Computed values

According to GFN1-xTB (tight binding), RuO2 [P42/mnm] has an elastic constant C44 of 72.99 GPa and a Poisson's ratio (Hill average) of 0.322.
According to DFT (PBE), cubic Ni3Sn [Fm-3m, #225] has a lowest optical phonon at the zone centre (negative if imaginary) of 155.1 cm⁻¹.